{"formula": "low-cristobalite SiO₂(101) (single-silanol coverage: 4.9 nm⁻²)", "case": "band of the Si-O stretch of OH bonded to Si (mixed with the motion of the slab's own bonds; the higher in wavenumber of 2 such; one mode per cell) at the reacting site after the step O-H* + SiMe2(NMe2)2 → O-SiMe2(NMe2)* + HNMe2, 1.6 nm² cell", "xc": "PBEsol", "remark": "such values missed their lab check in r2SCAN+rVV10; the product may have lower forms", "harmonic wavenumber [cm-1]": 954}
{"formula": "silicon-I", "case": "interstitial C paired with a substitutional B atom, charge +1, C3v symmetry, local vibrational mode: the 2nd highest of 2", "xc": "RPBE at r2SCAN's lattice", "remark": "the structure may be metastable in r2SCAN", "harmonic vibrational frequency (64-site supercell, single k-point) [cm-1]": 607}
{"formula": "β-Si3N4(0001) with 6.0 NH2 and 6.0 NH per nm²", "case": "band of the scissor of NH2 bonded to Si (7 modes per cell) at the reacting site before the step N-H* + MoF6 → N-MoF5* + HF, 1.5 nm² cell", "xc": "rev-vdW-DF2", "remark": "such values missed their lab check in r2SCAN+rVV10", "intensity-weighted band centre (harmonic) [cm-1]": 1484}
{"formula": "hydroxylated monoclinic HfO₂(1̄11) slab carrying 2.3 bridging and 2.3 terminal OH groups per square nanometer", "case": "band of the bend of OH bonded to two Hf (the 3rd highest in wavenumber of 5 such; one mode per cell) at the reacting site after the step O-H* + HfCl4 → O-HfCl3* + HCl, 1.3 nm² cell", "xc": "PBEsol", "remark": "such values missed their lab check in r2SCAN+rVV10; the product may have lower forms", "harmonic wavenumber [cm-1]": 733}
{"formula": "4H-SiC", "sg": "P63mc", "case": "interstitial N, 4H polytype, charge +1, C1 but nearly Cs symmetry, local vibrational mode: the 3rd highest of 3, in a phonon gap", "xc": "RPBE at r2SCAN's lattice", "remark": "its lab check passed, but had no case like this", "harmonic wavenumber [cm-1]": 631}
{"formula": "β-gallium oxide", "case": "interstitial H paired with Ca replacing Ga, charge 0, at a 6-fold site of Ga, C1 symmetry, local vibrational mode: the highest of 3, mainly a stretch of O-H", "xc": "PBEsol at r2SCAN's lattice", "remark": "rough, as the stretch pulls hard on its neighbours", "harmonic vibrational frequency (80-site supercell, single k-point) [cm-1]": 2565}